Calculations on wurtzite GaN co-doped with Ca (12.5% of cation sites) and Ge (12.5% of cation sites) (zero stress, one Ga36Ca6Ge6N48 special quasirandom structure (SQS)) with r2SCAN+rVV10 (remark: not checked against measurements) yield a longitudinal sound speed along c at open circuit of 7.53 km/s.
With r2SCAN+rVV10, we obtain for w-GaN:Cr with Cr at 8.33% of cation sites (zero stress, one Ga44Cr4N48 special quasirandom structure (SQS)) (remark: not checked against measurements; the gap is narrow, which makes responses unsure) a longitudinal sound speed along c at open circuit of 7.99 km/s.
Calculations on wurtzite GaN with Ca on 8.33% of the cation sites and Ti on 8.33% of the cation sites ((0001) film at 0% biaxial strain, one quasi-random Ga40Ca4Ti4N48 cell) with r2SCAN+rVV10 (remark: not checked against measurements) yield a longitudinal sound speed along c at open circuit of 7.55 km/s.
Calculations on w-GaN:Fe with Fe at 4.17% of cation sites (zero stress, one Ga46Fe2N48 special quasirandom structure (SQS)) with HSE06 (remark: not checked against measurements) yield a longitudinal sound speed along c at open circuit of 8.13 km/s.
With LDA, we obtain for wurtzite-phase AlN in which 25% of the cations are replaced by magnesium and 25% by zirconium, with every second basal cation layer left undoped (Al24Mg12Zr12N48 cell at its equilibrium lattice parameters) a longitudinal sound speed along c at open circuit of 7.59 km/s.
Calculations on w-ZnS:Ca with Ca at 33.3% of cation sites (zero stress, one Zn32Ca16S48 special quasirandom structure (SQS)) with PBEsol (remark: not checked against measurements) yield a longitudinal sound speed along c at open circuit of 4.15 km/s.